First-principles data

We ran r2SCAN+rVV10 on the ligand transfer F* + GaCl3 → Cl* + GaFCl2, which hands Cl to a top Al atom (originally bonded to 5 F) on α-AlF3(01-12) at its fivefold-coordinated site (1.92 nm² cell) (remark: not checked against measurements; the ligand ends on another atom) and found that its reaction energy ΔE = E(separated products) − E(separated reactants) is 0.70 eV.
We ran rev-vdW-DF2//r2SCAN+rVV10 on the reaction C5H13O2Si* + H2O → C5H14O2Si + OH* at a full inhibitor layer of trimethoxy(propyl)silane (bound by Si(nPr)(OMe)3 → SiC5H13O2* + CH2O* + ½ H2; 2.0 per nm²) on Mo(110) (clean surface) (1.54 nm² cell) (remark: r2SCAN+rVV10 missed its lab check on layers' densities and losses; other bonds change too) and found that its ΔE_rxn (separated reactants → adsorbed products) is -0.70 eV, its net reaction energy with reactants and products at infinite separation is 0.54 eV and its energy cost of desorbing the volatile by-product is 1.24 eV.
We ran ωB97M-V//r2SCAN+rVV10 on the reaction N-H* + N-SiH(NMe2)2* → (N)2SiH(NMe2)* + HNMe2 (later ligand exchange; following N-H* + SiH(NMe2)3 → N-SiH(NMe2)2* + HNMe2; the grafted Si is bonded to one NH of the surface) on β-Si3N4(0001), surface coverage 6.0 NH2 nm⁻² and 6.0 NH nm⁻² (1.50 nm² cell) (remark: not checked against measurements; may be largely strain) and found that its reaction energy with products at infinite separation is 1.39 eV, its reaction energy with products still adsorbed is 1.10 eV and its energy needed to release the adsorbed product into the gas phase is 0.29 eV.
We ran optB88-vdW//r2SCAN+rVV10 on the reaction O-[C4H12NSi]* + Mo(NMe2)4 → O-Mo(NMe2)3* + [C4H12NSi]NMe2 (Mo(NMe2)4 = tetrakis(dimethylamido)molybdenum) at a full inhibitor layer of bis(dimethylamino)dimethylsilane (bound by SiMe2(NMe2)2 + H* → SiC4H12N* + C2H7N; 1.8 per nm²) on amorphous Al2O3 with 7.2 OH per nm² (1.11 nm² cell) (remark: not checked against measurements; one patch of a glass that a learned potential made; the slab has a lower form) and found that its net reaction energy with reactants and products at infinite separation is 0.67 eV.
When the reaction [CHO2]* + HfCp(NMe2)3 → NMe2* + [CHO2]Hf(C5H5)(NMe2)2* (HfCp(NMe2)3 = (cyclopentadienyl)tris(dimethylamido)hafnium) at a full inhibitor layer of HCOOH (bound by HCOOH → CHO2* + ½ H2; 6.7 per nm²), less one molecule per cell, on Cu(111) (clean surface) (1.48 nm² cell) is calculated with optB88-vdW//r2SCAN+rVV10 (remark: not checked against measurements), the ΔE_rxn (separated reactants → adsorbed products) is -1.47 eV.
We ran RPBE//rev-vdW-DF2 on the reaction Ti(NH2)Cl2* → TiCl2* + NH2* on N/Ti-terminated TiN(100) (remark: this method puts whole depositions too far uphill) and found that its ΔE_rxn (species adsorbed separately) is 1.00 eV.
We ran rev-vdW-DF2 on the reaction Co(Me-amd)* → Co(CH3NC(CH3)NCH2)* + H* on Co/Si-terminated CoSi(100) (Me-amd: N,N'-dimethylacetamidinate) (remark: this method puts whole depositions too far uphill) and found that its ΔE_rxn (species adsorbed separately) is 0.53 eV.
When TiBr4* → TiBr3* + Br* on the Si/Ti-terminated C54-TiSi2(131) surface (lattice parameters a < b < c) is calculated with optB88-vdW//rev-vdW-DF2 (remark: this method puts whole depositions too far uphill), the ΔE_rxn (species adsorbed separately) is -0.96 eV.
We ran rev-vdW-DF2 on metal–ligand bond scission in the adsorbed Ir(acac)3 precursor giving surface-bound Ir(acac)2 and acac species on Ir(111) (acac: acetylacetonate) (remark: this method puts whole depositions too far uphill) and found that its ΔE_rxn (species adsorbed separately) is -1.01 eV.
We ran rev-vdW-DF2 on the reaction SiCl2I* → SiClI* + Cl* on Si-terminated ZrSi2(021) (axes c < a < b) (remark: not checked against measurements) and found that its ΔE_rxn (species adsorbed separately) is -0.74 eV.
We ran HSE06-D3(BJ)//r2SCAN+rVV10 on the reaction O-H* + Mo(NtBu)2(NMe2)2 → O-Mo(NtBu)2(NMe2)* + HNMe2 (Mo(NtBu)2(NMe2)2 = bis(tert-butylimido)bis(dimethylamido)molybdenum) at a full inhibitor layer of acetic acid (bound by AcOH + OH* → C2H3O2* + H2O; 3.4 per nm²) on amorphous SiO2 film surface with an areal OH density of 4.1/nm² (1.45 nm² cell) (remark: not checked against measurements; one patch of a glass that a learned potential made; the separated products may be too high; the slab has a lower form) and found that its net reaction energy with reactants and products at infinite separation is -0.19 eV.
We ran HSE06-D3(BJ)//r2SCAN+rVV10 on the reaction GeH3* → GeH2* + H* (decomposition of an adsorbed fragment; the group's H moves to a surface Ge atom that is three or more bonds from its site, and its Ge atom bonds to a surface Ge atom that is two bonds from its site) at the two atoms of one dimer (Ge-GeH3 and Ge-H) on otherwise clean Si(001)-2×1, with its top layer of Ge (2.36 nm² cell) (remark: not checked against measurements; a state with two lone dangling bonds may have a lower, spin-polarized form) and found that its net energy change on reaction, ΔE is 0.02 eV.
We ran RPBE//rev-vdW-DF2 on the reaction C2H2* + O* → CHC* + OH* on the Rh(211) surface (remark: not checked against measurements) and found that its ΔE_rxn (species adsorbed separately) is -0.58 eV.
We ran r2SCAN+rVV10//rev-vdW-DF2 on SiI2CH3(ads) → CH3(ads) + SiI2(ads) on TiSi(210) (Si termination, cell axes b < c < a) (remark: not checked against measurements; a bond is so stretched that an adsorbate may be little more than its pieces) and found that its ΔE_rxn (species adsorbed separately) is 0.62 eV.
When the reaction Al(N(CH3)2)(iPr-amd)* → Al(iPr-amd)* + N(CH3)2* on Al/Ni-terminated NiAl(110) (iPr-amd: N,N'-diisopropylacetamidinate) is calculated with optB88-vdW//rev-vdW-DF2 (remark: this method puts whole depositions too far uphill), the ΔE_rxn (species adsorbed separately) is 0.75 eV.
When the dissociation of adsorbed Al(N(CH3)2)F into adsorbed Al(N(CH3)2) and adsorbed F on the Al-terminated Al3Ti(110) surface is calculated with r2SCAN+rVV10//rev-vdW-DF2 (remark: this method puts whole depositions too far uphill), the ΔE_rxn (species adsorbed separately) is 1.00 eV.